DFT results

Si(110) slab with H atoms on the remaining surface sites, band of the twist of SiH2 bonded to two Si (mixed with the rock of SiH3 bonded to Si; one mode per cell) at the reacting site after the step Si2H6(g) → Si2H5* + H* (at two bonded surface atoms (bare Si and bare Si)), 1.3 nm² cell / PBEsol (remark: the product may have lower forms) / band position (harmonic approximation): 663 1/cm
4H-carborundum (space group P63mc), manganese dopant on a silicon site, 4H polytype, quasi-cubic (k) Si site, charge -2, 5 unpaired electrons, no free-carrier scattering, 1e20 defects/cm³, averaged over directions / PBEsol (partly with r2SCAN force constants) + T-matrix and Boltzmann transport (remark: the same calculation in r2SCAN missed its lab check on dopants that give free carriers; the defect's scattering is probably a little low; leaves out scattering by the defect's spin or reorientation) / lattice thermal conductivity κ_L at 200 K: 351 W m⁻¹ K⁻¹ / lattice thermal conductivity κ_L at 400 K: 141 W m⁻¹ K⁻¹ / lattice thermal conductivity κ_L at 600 K: 94.7 W m⁻¹ K⁻¹
indium gallium zinc oxide (space group P2/m), pair made of the fluorine interstitial and a fluorine dopant on an oxygen site, with its cations ordered, in its lowest form at each charge / DD-r2SCAN (remark: the supercell may bias an open shell's anisotropy; not checked against measurements) / rate of change of the formation energy with equibiaxial tensile strain in (001), charge +2, Fermi level at the top of the valence band: -107 meV/% / formation energy strain slope, uniaxial tension ∥ [100], q = +2, E_F − E_VBM = 0: -45 meV/%
freestanding (100)-oriented rutile TiO2 (P42/mnm) film 6 cation layers thick, 2×2 cell, with 3 HCl taken up on each face per 54 Å² cell / r2SCAN+rVV10 (remark: not checked against measurements; sensitive to the arrangement of H) / average nearest-neighbour bond length in cation plane 1 starting from the higher-vacuum-level face: 1.987 Å / average nearest-neighbour bond length in cation plane 2 starting from the higher-vacuum-level face: 1.944 Å / average nearest-neighbour bond length in cation plane 3 starting from the higher-vacuum-level face: 1.950 Å / average nearest-neighbour bond length in cation plane 4 starting from the higher-vacuum-level face: 1.950 Å / average nearest-neighbour bond length in cation plane 5 starting from the higher-vacuum-level face: 1.944 Å / average nearest-neighbour bond length in cation plane 6 starting from the higher-vacuum-level face: 1.988 Å
Ta in place of Ti at the 180° domain wall on (100) in tetragonal PbTiO3, with a and b clamped to SrTiO3, charge +1, defect at (0.5, 0.5, 0.5) of the non-polar parent's cell, one defect per 65 Å² of wall, wall moving held flat / r2SCAN on r2SCAN+rVV10 geometries (remark: not checked against measurements; uncorrected for its images' field, which can attract the wall) / barrier to the wall stepping through the defect in the more favorable direction: 0.286 eV / domain-wall step barrier through the defect, harder direction: 0.287 eV / overall activation energy for the domain wall to cross the defect, easier direction: 0.374 eV / maximum cumulative energy rise as the domain wall passes the defect, harder direction: 0.375 eV
ScAl7N8 (space group Cm), silicon dopant on an aluminum site, an ordered alloy, on the 4b site with 4 N neighbours at a mean 1.89 Å / DD-RSH-CAM (remark: a lower state may be missing; a further charge may be stable; this method missed its lab check) / highest stable charge state: 1 e / q_min (lowest stable charge state): -1 e
gaseous IrO2Cl2⁻, singlet, anion of: dichlorodioxoiridium / ωB97X-D3(BJ) / distance between the central Ir atom and a coordinating O atom: 1.689 Å / distance between the central Ir atom and a coordinating Cl atom: 2.371 Å / angle Cl-Ir-Cl: 180 deg / angle Cl-Ir-O: 90 deg / angle O-Ir-O: 180 deg
reaction Mo(CH2CHCH2)Cp(CO)2* → Mo(CH2CHCH2)Cp(CO)* + CO* on Mo(110) precovered with 2.9 CH2CHCH2 per nm², 1.75 nm² cell / RPBE//rev-vdW-DF2 (remark: the layer rearranges into a higher form than its reference, and a lower one may exist; the search may have missed a lower arrangement of the layer; only an estimate, as no saddle converged) / transition-state energy referenced to the vapour-phase reactant: 1.48 eV / transition-state destabilization relative to the clean surface, both energies referenced to the gas (positive = less stable): 3.41 eV